| Crystal | Space group | Case | Functional | Average volume per atom [Å³ per atom] |
|---|---|---|---|---|
| calcium aluminum selenide (Ca2Al2Se5) | P-3m1, No. 164 | (0001)-plane biaxial strain: +1% | MACE-MPA-0+D3(BJ) (machine-learned potential) | 26.1 |
| Al2Te2ClBr | Cm | - | PBEsol+D3(BJ)-ATM | 29.1 |
| AgLuFr2I2Br4 | I4/mmm, No. 139 | - | r²SCAN | 38.3 |
| rubidium magnesium antimonide (RbMg4Sb3) | P4/mmm, No. 123 | pressure: 2 GPa | PBEsol | 28.3 |